Compound, Case, Method, Remark, Result
interstitial H near the interface of Al2O3 on cation-terminated In0.5Ga0.5As(001), "0.4 Å into the amorphous Al2O3 from interface 1, the upper cation-terminated (001) face of In0.5Ga0.5As against Al2O3, bonded to 1 O at charge +1, bonded to 1 In at charge -1", HSE06, one site in one model; one charge is only metastable; includes a wider rearrangement of the stack; not converged with the cell's size; this method missed its lab check, transition level above valence band of In0.5Ga0.5As (+1/-1) 1.15 eV; transition level below conduction band of In0.5Ga0.5As (+1/-1) -0.63 eV; transition level above valence band of amorphous Al2O3 (+1/-1) 3.50 eV; transition level below conduction band of amorphous Al2O3 (+1/-1) 1.94 eV
missing arsenic atom near the interface of In0.5Ga0.5As coherently grown on InP(001), 0.8 Å from interface 1 on the In0.5Ga0.5As side, TASK, one site in one model; one charge is only metastable; the same calculation in HSE06 missed its lab check, transition level above valence band of In0.5Ga0.5As (+3/+2) -0.29 eV; transition level above valence band of In0.5Ga0.5As (+3/+1) -0.51 eV; transition level above valence band of In0.5Ga0.5As (+2/+1) -0.73 eV; transition level above valence band of In0.5Ga0.5As (-1/-2) 1.17 eV; transition level above valence band of In0.5Ga0.5As (-2/-3) 1.23 eV